First-principles data

According to scalar-relativistic r2SCAN, the F + Sr system (two neutral atoms in free space) (minimum-energy electronic state among those found) has an energy separation of the two lowest-lying electronic configurations found at an internuclear distance of 0.25 Å of 0.97 eV, an energy separation of the two lowest-lying electronic configurations found at an internuclear distance of 0.3 Å of 0.79 eV, an energy separation of the two lowest-lying electronic configurations found at an internuclear distance of 0.35 Å of 0.11 eV, an energy separation of the two lowest-lying electronic configurations found at an internuclear distance of 0.4 Å of 0.52 eV, an energy separation of the two lowest-lying electronic configurations found at an internuclear distance of 0.45 Å of 0.49 eV and an energy separation of the two lowest-lying electronic configurations found at an internuclear distance of 0.5 Å of 0.44 eV. At the r2SCAN+rVV10 level, a surface O atom (bonded to Ru, and to Ti of the adsorbate; 0.8 Å above the adsorbate-free surface's top heavy atom) beside intact adsorbed TiCl4 on Ru(0001) with a quarter monolayer of atomic oxygen adsorbed at hcp hollows in a (2×2) arrangement (areal coverage of 0.99 per square nanometer) (remark: partly dissociated, with a bond stretched by over 18%; at best metastable, as a reacted form is lower; a bond of the surface opens) shows a r(O-Ru) of 2.04 Å and an O–Ti(ads) bond length of 1.71 Å. According to LAK on r2SCAN geometries, an O atom (bonded to 1 Ga and 2 Zn; 2.71 Å from the defect) at interstitial H (charge -1; as H on metal; nearest metals Zn at 1.7 Å, In at 1.9 Å, Zn at 2.7 Å, In at 2.9 Å and Ga at 3.3 Å) in amorphous InGaZnO4 (remark: such values missed their lab check; a learned potential made the glass; usually not the lowest form at this charge; includes a lasting rearrangement of the glass; the sign means little, as η is near 1) has a C_Q(¹⁷O) of -3.81 MHz. According to r2SCAN+rVV10, the reaction O-H* + Ta(NtBu)(NMe2)3 → O-Ta(NtBu)(NMe2)2* + HNMe2 (Ta(NtBu)(NMe2)3 = (tert-butylimido)tris(dimethylamido)tantalum) on a-SiO2 with a surface OH coverage of 4.1 per nm² (1.45 nm² supercell) (remark: this method missed its lab check on barriers; a lower path may exist; one patch of a glass that a learned potential made; the saddle may be that of another motion; the slab has a lower form) has a reaction barrier from the adsorbed state of 0.16 eV and an ETS − E(separated reactants) of -1.24 eV. According to rev-vdW-DF2, I adatom on Si-terminated tetragonal WSi2(112) has a closest I(ads)–Si(surf) contact of 2.51 Å. At the transition-state theory on r2SCAN+rVV10 level, tetrakis(dimethylamido)hafnium adsorbed on a full inhibitor layer of diethyl sulfide (bound by Et2S → C4H9S* + ½ H2; 2.7 per nm²), less one molecule per cell, on Cu(111) (clean surface) (lateral cell area 1.48 nm², under 10 Pa of gas) (remark: not checked against measurements; with estimated vibrations) shows a log10 θeq of the intact molecule at 250 °C, neglecting reactions of -6.1. According to RPBE//r2SCAN+rVV10, initially bare cubic TaN(100) with 1.3 N per nm² removed and 3 Cl put in place of each (0.77 nm² surface cell) (remark: r2SCAN+rVV10's magnetism here may be an artefact; the starting surface has a lower form) has a work function of 4.79 eV and a ΔWF vs. unmodified surface of 1.85 eV. At the HSE06-D3//r2SCAN+rVV10 level, the SiH4/amorphous Al2O3 adsorption system with a bare substrate (adsorbed as the whole molecule, 0.90 per square nanometre) (remark: not checked against measurements; one small patch, and a learned potential made the glass; at best metastable, as a reacted form is lower in r2SCAN+rVV10) shows an adsorption energy (negative if bound) of -0.48 eV.